Simulation summary

crystal, system, theory, remark, "core-level Mo 3d5/2 binding energy (from the Fermi level, calibrated to one measured line) [eV]", core-level Mo 3d5/2 binding-energy shift (relative to the substrate's own line) [eV], initial-state part of the Mo 3d5/2 shift (relative to the substrate's own line) [eV], final-state (screening) part of the Mo 3d5/2 shift (relative to the substrate's own line) [eV]
uncovered (110) face of molybdenum, "surface Mo atom (bonded to H and 10 Mo, and to Si of the adsorbate; 0.1 Å above the adsorbate-free surface's top heavy atom; one of 5 alike) beside reacted trisilylamine (split into H7NSi3 (on Mo) and 2 × H (on Mo)), surface concentration Γ = 0.89 nm⁻²", r2SCAN ΔSCF on r2SCAN+rVV10 geometries, "its lab check passed, but had no case like this; other products may be lower", 227.71, -0.19, -0.12, -0.07